- Ga3AlAsSb2P [Pm, no. 6]: AM05 (remark: doubtful) hole mass (harmonic mean over directions) 0.271 m_e
- Be2Si2P3Sb [C2, no. 5]: DFT (PBEsol) hole mass (harmonic mean over directions) 0.293 m_e, shear modulus (Hill average) 61.23 GPa, Young's modulus (Hill average) 148.7 GPa, Poisson's ratio (Hill average) 0.214, longitudinal speed of sound in a polycrystal 7.133 km/s
- GaAl3InBAs6 [Cm, no. 8]: DFT-LDA (remark: doubtful: the gap is so narrow that the bands may be inverted) hole mass (harmonic mean over directions) 0.143 m_e
- K3BrCl2F6 [C2/m]: HSE06 hybrid DFT (remark: doubtful) hole mass (harmonic mean over directions) 5.169 m_e
- Cs3SO4H [P-43m, no. 215]: MS2 hole mass (harmonic mean over directions) 0.615 m_e
- ScBi2AsSe4Te2 [Cm, no. 8]: DFT-LDA (remark: doubtful) hole mass (harmonic mean over directions) 0.439 m_e
- K2AcLaS4 [P2/m, no. 10]: DFT (PBEsol) hole mass (harmonic mean over directions) 0.747 m_e, shear modulus (Hill average) 22.58 GPa, Young's modulus (Hill average) 56.63 GPa, Poisson's ratio (Hill average) 0.254, longitudinal speed of sound in a polycrystal 4.101 km/s
- HfRuI4Br2 [C2/m, no. 12]: r2SCAN+D3(BJ) (remark: doubtful) hole mass (harmonic mean over directions) 4.739 m_e
- MgWO4 [Cmcm]: DFT-LDA hole mass (harmonic mean over directions) 1.431 m_e
- Fr2K3I2Br3 [C2/m, no. 12]: r2SCAN meta-GGA (remark: doubtful) hole mass (harmonic mean over directions) 1.639 m_e
- CaInAlCl6 [P312, no. 149]: DFT (PBEsol) (remark: doubtful) hole mass (harmonic mean over directions) 0.747 m_e
- Cu2CdSnSe2S2 [Fmm2]: HSE06 hybrid DFT hole mass (harmonic mean over directions) 0.456 m_e, energy of mixing from Cu2CdSnSe4 and Cu2CdSnS4 in the I-42m structure 6.423 meV/atom
- BeMgZn2S4 [P-42m, no. 111]: DFT (PBEsol) hole mass (harmonic mean over directions) 0.524 m_e, shear modulus (Hill average) 33.10 GPa, Young's modulus (Hill average) 86.84 GPa, highest zone-centre vibration of the computed cell 499.3 cm⁻¹, energy of mixing from BeZn3S4 and BeMg3S4 in the P-43m structure 8.382 meV/atom, Poisson's ratio (Hill average) 0.312
- PbMg4S3Se2 [C2/m, no. 12]: r2SCAN meta-GGA hole mass (harmonic mean over directions) 0.462 m_e
- Rb2HfCl2I4 [C2/m, no. 12]: WC hole mass (harmonic mean over directions) 1.352 m_e
- HgIn2Te2Se2 [P2, no. 3]: optB88-vdW hole mass (harmonic mean over directions) 0.135 m_e, shear modulus (Hill average) 13.01 GPa, Young's modulus (Hill average) 34.01 GPa, highest zone-centre vibration of the computed cell 189.5 cm⁻¹, energy of mixing from HgIn2Se4 and HgIn2Te4 in the P-42m structure 6.677 meV/atom, Poisson's ratio (Hill average) 0.307